At the PBEsol level, KCoSe2 in C2/c (remark: not the ground state) shows a mean bond length between the Co site and its 4 nearest neighbours of 2.260 angstrom.
At the LDA level, Be5CoO6 in Cm (remark: not the ground state) shows a mean bond length between the Co site and its 4 nearest neighbours of 1.875 angstrom.